Computed values

MoF6 adsorbed on a full inhibitor layer of aniline (bound by aniline → C6H6N* + ½ H2; 4.5 per nm²), less one molecule per cell, on clean TiN(100) (1.78 nm² cell) was studied in r2SCAN+rVV10 (remark: it binds more strongly between the inhibitors; the adsorbed precursor is ionized, so this holds only at about one per cell), where its nearest-neighbour distance from the molecule's F to inhibitor H equals 2.25 Å, its vertical position of the precursor's Mo atom relative to the topmost non-hydrogen atom of the unperturbed layer, positive above equals 0.3 Å and its q_Bader of the adsorbed molecule equals -0.86 e.